Q: What does SG4 give for Cu₂ZnGeTe₄ (Ama2, orthorhombic) (+1.5% uniaxial deformation along [010], cell otherwise fixed)?
A: The computed band gap is 0.00 eV.

Task: estimate the HSE06+D3 result for H₈TiN₂F₆ (P3̄m1, trigonal).
Answer: computed band gap 7.20 eV

Q: What does PBEsol give for Li14Mn2O9 (P-3) (+3% biaxial strain in the (0001) plane, other dimensions held)?
A: The computed band gap is 1.52 eV.

Task: estimate the LDA result for ordered GaP₀.₅As₀.₂₅Sb₀.₂₅ (P3m1, trigonal).
Answer: computed band gap 0.00 eV